First-principles data

A nearest-neighbor B(Si)–H(i) pair in hafnon (HfSiO4) (in the q = 0 charge state) was studied in DFT-r2SCAN (remark: such values missed their lab check, which had only other elements), where its Hf 4f initial-state CLS (binding-energy scale, perfect-crystal reference) of one atom at a distance of 2.8 Å from the defect centre equals 0.06 eV, its initial-state Hf 4f BE shift vs. pristine bulk (one atom at 3.2 Å from the defect center, lower-valued of 2 distinct environments there) equals -0.09 eV, its initial-state Hf 4f core-level binding energy shift relative to the pristine crystal for an atom 3.2 Å from the defect center (higher value of 2 inequivalent site types at that distance) equals 0.15 eV and its Hf 4f initial-state CLS (binding-energy scale, perfect-crystal reference) of one atom at a distance of 3.3 Å from the defect centre equals -0.13 eV. The (210) surface plane of Ir in Fm-3m (miscut from (110), without reconstruction) was studied in r²SCAN+rVV10 on rescaled PBEsol geometries (remark: not checked against measurements), where its work function equals 5.09 eV. Experimentally, Ir (fcc, Fm-3m) has a work function of 5 eV (single crystal, (210) face, field emission). an interstitial O defect in the near-interface region of model 3 of the SiO2/Si(001) stack (6.7 Å into the Si from interface 2, bonded to 2 Si at charge 0) was studied in TASK (remark: one site in one model; shallow levels aren't counted), where its q for all EF within the Si band gap equals 0.00 e. a single In adatom at an A step (with a square microfacet) of Ni(111) was studied in RPBE, where its d(Ni)_min at the bottom of the step equals 2.65 Å, its Bader charge at the step's foot equals 0.39 e and its size of the Hirshfeld local spin moment at the step foot equals 0.08 Bohr magnetons. Within r²SCAN+rVV10, a monolayer of GaInS3 adopting the α-In2Se3 structure, layer sequence S–In–S–Ga–S from top to bottom (polar structure (tetrahedral metal below), homogeneous reversal with the lattice fixed, starting from tetrahedral metal below and octahedral above, s is the all-atom path length) (remark: not checked against measurements) is found to have a zX,mid − (zM1 + zM2)/2 at s = 0.32 Å of 0.26 Å, a zX,mid − (zM1 + zM2)/2 at s = 0.65 Å of 0.23 Å, a zX,mid − (zM1 + zM2)/2 at s = 0.98 Å of 0.19 Å, a zX,mid − (zM1 + zM2)/2 at s = 1.31 Å of 0.14 Å, a zX,mid − (zM1 + zM2)/2 at s = 1.64 Å of 0.07 Å and a zX,mid − (zM1 + zM2)/2 at s = 1.95 Å of 0.00 Å. The band of the antisymmetric deformation of CH3 bonded to three Mo (2 modes per cell) at the reacting site after the step AlMe3 → AlMe2* + Me* on clean Mo(110) (simulation cell of 1.1 nm²) was studied in DFT-PBEsol (remark: not checked against measurements; the product may have lower forms), where its out-of-plane IR intensity per cell equals 6.8 km/mol. Within DD-r²SCAN, a vacancy of B in BN in F-43m (net spin 2 μB at charge +1 and 3 μB at charge 0, in a metastable form at charge +1) (remark: may be a broken-symmetry spin state; such values missed their lab check) is found to have a lattice relaxation energy in charge state +1, starting from the relaxed structure of charge state 0 of 0.36 eV, a dimensionless Huang–Rhys coupling constant S for the defect relaxing in charge state +1 from its charge 0 geometry of 3.4, an effective phonon energy at charge +1, +1/0 configuration coordinate of 86 meV, a lattice relaxation energy in charge state 0, starting from the relaxed structure of charge state +1 of 0.37 eV, a dimensionless Huang–Rhys coupling constant S for the defect relaxing in charge state 0 from its charge +1 geometry of 3.5 and an effective phonon energy at charge 0, +1/0 configuration coordinate of 88 meV. The ligand transfer O* + CCl4 → O-CCl3* + Cl*, which hands Cl to a top W atom (originally bonded to 5 O) on bare monoclinic WO3(001) (1.08 nm² cell) was studied in HSE06-D3(BJ)//r²SCAN+rVV10 (remark: not checked against measurements), where its ΔE_ads before reaction (negative if bound) equals -0.60 eV, its reaction energy ΔEr from the isolated reactants to the product equals -0.58 eV and its E_rxn at the lowest-energy site found, separated reactants → product equals -0.71 eV. Within DFT-r2SCAN, substitutional Sc on an Hf site near the amorphous HfO2/amorphous InGaZn4O7 interface (5-coordinated site (all O) in amorphous HfO2, 0.7 Å away from interface 1) (remark: one site in one model; involves a charge at which the stack's own anions bond to each other; the same calculation in HSE06 missed its lab check) is found to have an effective correlation energy U (negative for negative-U behavior), charge state 0 of 0.17 eV. Within ωB97X-D3(BJ), the gas-phase silylation Cu(iPr-amd) + SiHCl3 → Cu(SiCl3) + HiPr-amd (HiPr-amd: N,N'-diisopropylacetamidine, iPr-amd: N,N'-diisopropylacetamidinate) is found to have a length of the reacting Cu–N bond in the first reactant of 2.02 Å, a Mayer bond order (MBO) of the reactive Cu–N bond in the first reactant of 0.97, an atomic charge of Cu in the first reactant from Hirshfeld population analysis of 0.36 e, a reacting H-Si bond distance in reactant 2 of 1.47 Å and a MBO(H–Si) for the reacting bond in the second reactant of 0.94. Within LAK on r²SCAN geometries, wurtzite CdSe (P6₃mc) with an Ga-for-Cd substitution of 6.25%, 1.1×10²¹ per cm³ (periodically repeated neutral impurity, at the pure host's r2SCAN+rVV10 lattice constants, SOC not included) (remark: not checked against measurements) is found to have a dopant-induced VB edge shift (host-core reference) of -0.056 eV, a retained spectral weight at the valence band maximum (VBM) of 92 %, a Ga character at the top of the valence band of 0.2 %, a doping-induced conduction band edge shift (aligned at the host cores) of -0.287 eV, a band-unfolding weight of the CBM state of 83 % and a fraction of the conduction band edge state on gallium of 14 %. A Zn atom (neighbours O at 1.87, 1.91 and 1.93 Å; nearest metal In at 3.05 Å; 1.96 Å from the defect) at an O vacancy with one H 4.2 Å away (charge 0; as H on metal; the missing O was bonded to 1 In and 2 Ga; the metals nearest to the vacant site are In at 1.9 Å, Zn at 2.0 Å, In at 2.4 Å, In at 2.5 Å and Ga at 3.4 Å) in a-InGaZnO (In:Ga:Zn = 4:1:1) was studied in LAK on r²SCAN geometries (remark: a learned potential made the glass; the structure isn't a minimum in HSE06; this form is never the stable one in HSE06), where its integrated s spin density within the atom's PAW sphere equals 0.000 electrons, its p-orbital spin population in the atom's PAW sphere equals 0.015 electrons and its on-site d spin population (PAW sphere) equals 0.020 electrons.